{"compound": "Li₂HfMoO₆", "space_group": "R3̄, no. 148", "method": "TPSS", "remark": "doubtful: it includes the strain energy of another functional's geometry", "formation energy per atom [eV/atom]": -2.47}
{"compound": "Sc₄Te₃", "space_group": "R3̄m, no. 166", "method": "LDA", "V/N [Å3/atom]": 24.3}
{"compound": "ordered Mg₀.₇₅Zn₀.₂₅Se", "space_group": "Cm, no. 8", "method": "LDA", "V/N [Å3/atom]": 24.8}
{"compound": "WSSe", "space_group": "P3̄m1, no. 164", "method": "PET-OMAD-S+D3(BJ) (machine-learned potential)", "bulk modulus K [GPa]": 80}